[SevenNet-l3i5 (machine-learned potential)] Ta8Co3Si (space group No. 89): transverse speed of sound in a polycrystal = 1.790 km/s, elastic Debye temperature = 240.1 K
[PBEsol] ZnAl2Se2S2 (space group No. 3): transverse speed of sound in a polycrystal = 2.796 km/s, elastic Debye temperature = 331.6 K
[PBEsol] In3YSb2Se6 (space group Cm): transverse speed of sound in a polycrystal = 1.687 km/s, elastic Debye temperature = 186.1 K
[PBEsol] PtPd (space group No. 59): transverse speed of sound in a polycrystal = 1.948 km/s, elastic Debye temperature = 267.0 K
[PBEsol] ordered KBaAs0.75P0.25 (space group No. 215): transverse speed of sound in a polycrystal = 1.812 km/s, elastic Debye temperature = 180.0 K
[PET-OMat-S (machine-learned potential)] ordered Hf0.75Ti0.25GaSb (space group No. 107): transverse speed of sound in a polycrystal = 1.991 km/s, elastic Debye temperature = 239.9 K
[r²SCAN] Sc6Co2NiPt3 (space group No. 107) (remark: doubtful): transverse speed of sound in a polycrystal = 2.631 km/s, elastic Debye temperature = 342.0 K
[GFN1-xTB (tight binding)] Zr3SeS2 (space group No. 155): transverse speed of sound in a polycrystal = 2.433 km/s, elastic Debye temperature = 293.9 K
[PBEsol] ordered In0.5Al0.5S (space group No. 2): transverse speed of sound in a polycrystal = 1.767 km/s, elastic Debye temperature = 205.7 K
[PET-OMat-S (machine-learned potential)] HfZr2Au3Ag3Zn3 (space group No. 44): transverse speed of sound in a polycrystal = 1.424 km/s, elastic Debye temperature = 183.6 K
[PET-OMat-S (machine-learned potential)] RbCsAg3AuP2 (space group No. 8): transverse speed of sound in a polycrystal = 0.844 km/s, elastic Debye temperature = 88.26 K
[PBEsol] Zr2VAl3 (space group No. 166): transverse speed of sound in a polycrystal = 4.095 km/s, elastic Debye temperature = 522.4 K
[PBEsol] Sr6STeSe4 (space group No. 12): transverse speed of sound in a polycrystal = 2.486 km/s, elastic Debye temperature = 263.3 K
[PET-OMAD-S (machine-learned potential)] ordered Mg0.25Cd0.25Zn0.5Te0.75Se0.25 (space group No. 8): transverse speed of sound in a polycrystal = 1.833 km/s, elastic Debye temperature = 198.8 K
[PBEsol] ordered Ba0.5Ca0.5Ge2S5 (space group No. 1): transverse speed of sound in a polycrystal = 2.305 km/s, elastic Debye temperature = 272.6 K
[PBEsol] ZnGaPO (space group No. 29): transverse speed of sound in a polycrystal = 3.007 km/s, elastic Debye temperature = 401.5 K
[PET-OMAD-S (machine-learned potential)] Sc4CuAg3 (space group Im-3m): transverse speed of sound in a polycrystal = 2.320 km/s, elastic Debye temperature = 291.8 K
[PBEsol] ordered ZnSnS1.5Se0.5 (space group No. 8): transverse speed of sound in a polycrystal = 1.440 km/s, elastic Debye temperature = 164.9 K
[PET-OMat-S+D3(BJ) (machine-learned potential)] ZnGa2SeS3 (space group No. 8): transverse speed of sound in a polycrystal = 2.680 km/s, elastic Debye temperature = 319.9 K
[PBEsol] Y3Sc2InN6 (space group No. 12): transverse speed of sound in a polycrystal = 4.483 km/s, elastic Debye temperature = 628.0 K
[PBEsol] ordered In0.25Ga0.25Al0.5Sb (space group No. 111): transverse speed of sound in a polycrystal = 2.328 km/s, elastic Debye temperature = 247.5 K
[PBEsol] Sr2IrCd (space group Cm): transverse speed of sound in a polycrystal = 1.165 km/s, elastic Debye temperature = 120.2 K
[PET-OMAD-S (machine-learned potential)] ordered Sr1.5Ca1.5Ag2Zn (space group No. 12): transverse speed of sound in a polycrystal = 1.934 km/s, elastic Debye temperature = 216.0 K
[GAM] LiCdAlTe3 (space group No. 8): transverse speed of sound in a polycrystal = 1.729 km/s, elastic Debye temperature = 176.9 K
[PET-OMAD-S (machine-learned potential)] Ca3Y2LuRh6 (space group No. 65): transverse speed of sound in a polycrystal = 2.098 km/s, elastic Debye temperature = 261.9 K
[PBEsol] ordered CuAlS1.5Te0.5 (space group No. 5): transverse speed of sound in a polycrystal = 2.777 km/s, elastic Debye temperature = 341.4 K
[PBEsol] PdFe8 (space group I4/mmm): transverse speed of sound in a polycrystal = 2.876 km/s, elastic Debye temperature = 422.7 K
[PET-OMat-S (machine-learned potential)] Mg3CdHg2Se2Te4 (space group No. 1): transverse speed of sound in a polycrystal = 1.609 km/s, elastic Debye temperature = 167.6 K
[MACE-MPA-0 (machine-learned potential)] AlGaSbBi (space group No. 24): transverse speed of sound in a polycrystal = 1.929 km/s, elastic Debye temperature = 203.7 K
[Stillinger-Weber (force field)] ordered CdS0.25Te0.375Se0.375 (space group No. 1): transverse speed of sound in a polycrystal = 2.215 km/s, elastic Debye temperature = 238.5 K
[PBEsol] Ta3Co5 (space group No. 65): transverse speed of sound in a polycrystal = 2.279 km/s, elastic Debye temperature = 327.6 K
[SevenNet-l3i5 (machine-learned potential)] GdY3Ir6Ga2 (space group No. 160): transverse speed of sound in a polycrystal = 1.862 km/s, elastic Debye temperature = 237.8 K